DFT results

LiCrMn3O8 (P-1) | PBE+U | largest spin moment on one atom 2.729 μB
Zn3InAlO6 (R3m), at 9 GPa | PET-MAD-S 1.6 (machine-learned potential) | volume 11 Å³/atom